Computed values

Compound	Symmetry	System	Method	Remark	Result	experimental value
LiBH4	P4_2/m	-	DFT-r2SCAN	-	volume 8.6 Å³/atom	-
Y2Mg2O5	Pnnm	-	DFT-r2SCAN	-	density 4.31 g/cm³; energy above competing phases 102 meV/atom; cohesive energy 6.24 eV/atom	-
MnPdGa	P63/mmc	(11-24) surface	DFT-r2SCAN	-	work function 4.37 eV	-
Zn3N2	P6_3/mmc	-	DFT-r2SCAN	-	energy of formation -0.01 eV/atom	Zn3N2 (cubic D5_3 type, Ia-3): formation enthalpy -22.2 kJ/mol (298 K)
RbAgNiF6	F-43m	-	r²SCAN+U	-	energy of formation -2.00 eV/atom	-
Si(SeO3)2	P6_3mc	-	DFT-r2SCAN	-	volume 13.4 Å³/atom	-
PbSnMoO6	P3	-	DFT-r2SCAN	-	volume 14.7 Å³/atom	-
Ni2SnO4	Cmmm	-	r²SCAN+U	-	largest altermagnetic splitting 0.47 eV; mean altermagnetic splitting 0.078 eV; lead of the best altermagnetic order over the best other 1.2 meV per magnetic atom	-
NaC2O2	P2_1/c	-	DFT-r2SCAN	-	bulk modulus 34 GPa	-
Zr6Si	Fmmm	-	DFT-r2SCAN	-	net moment 0.00 μB/atom	-
Pb3(PO4)2	C2/c	-	r²SCANh	the crystal is unstable	energy to give off solid PbO 0.62 eV per formula unit of PbO	-
Mg7VO8	P4/mmm	-	r²SCAN+U	-	net moment 0.00 μB/atom	-
YHf3N3	P2/m	-	DFT-r2SCAN	-	net moment 0.00 μB/atom	-
Cs2ZnSn	P3_121	-	DFT-r2SCAN	-	volume 45.1 Å³/atom	-
LaAl2Si2	I4/mmm	-	DFT-r2SCAN	-	density 4.30 g/cm³; cohesive energy 4.50 eV/atom; states at Fermi level 0.481 per eV per atom	-
LaFe3O6	C2	-	DFT-HSE06	-	calculated band gap 3.15 eV	-
IrCuSi2	C2/c	-	DFT-PBEsol	-	net moment 0.00 μB/atom	-
CoGa3	P4_2/mnm	-	the RPA on a reaction (on r²SCAN's orbitals)	-	energy given off on taking up solid S by the RPA 1.39 eV per S atom	-
HfZr2C	Cm	-	DFT-r2SCAN	-	energy of formation -0.56 eV/atom	-
cristobalite-type BAsO4	-	-	DFT-r2SCAN	-	density 3.63 g/cm³; cohesive energy 5.23 eV/atom	density 3.64 g/cm³
Mg2Sc2O5	Pbam	-	DFT-r2SCAN	-	energy of formation -3.36 eV/atom	-
NiPtS2	P4/mbm	-	r²SCAN+rVV10	-	density 8.20 g/cm³; energy above competing phases 109 meV/atom; cohesive energy 4.70 eV/atom	-
Cs5Li3Al6TiF30	Cm	start: HSE06	G₀W₀@HSE06	-	least direct gap by G0W0 from HSE06 10.34 eV; excess of the least direct gap over the band gap by G0W0 from HSE06 0.02 eV	-
RbLiAg2Cl4	I222	-	DFT-HSE06	-	calculated least direct gap 4.00 eV; calculated band gap with spin-orbit coupling 2.90 eV	-
Hf6O12(O2)	P-1	-	r²SCAN+rVV10	-	energy of formation -3.44 eV/atom	-
HfVFe	Imma	-	r²SCAN+rVV10	the magnetic order is undecided	net moment 0.17 μB/atom	-
Sc2Te2S	Fdd2	-	r²SCAN+rVV10	-	density 4.69 g/cm³; cohesive energy 4.95 eV/atom	-
α-Fe2O3	R-3c	-	DFT-HSE06	-	largest atomic moment 3.93 μB; magnetisation 0.00 T; lead of parallel spins over the best other order -245.4 meV per magnetic atom	ordered moment 4.9 μB (α, for Fe), saturation magnetisation 0.00276 T (hematite (α), weak parasitic ferromagnetism, approximate)
CrHf3N5	P-1	-	DFT-r2SCAN	-	density 10.05 g/cm³; energy above competing phases 131 meV/atom; cohesive energy 6.69 eV/atom	-
LiNi2O(PO4)	I4_1md	-	r²SCAN+U	-	calculated band gap 3.12 eV	-
Sr2RuO5	Pnma	-	DFT-r2SCAN	-	net moment 0.00 μB/atom	-
BaCuScS3	Cmcm	-	DFT-r2SCAN	-	volume 21.4 Å³/atom	-